Simulation summary

crystal  space group  case  functional  remark  result
Ca3Au2Hg2Sb4  P-3m1  -  HSE06 hybrid DFT  -  computed bandgap 0.00 eV
germanium(IV) chloride (GeCl4)  I-42m  at a pressure of 6 GPa  HSE06+D3  doubtful  directionally averaged hole effective mass (harmonic mean) 0.991 m_0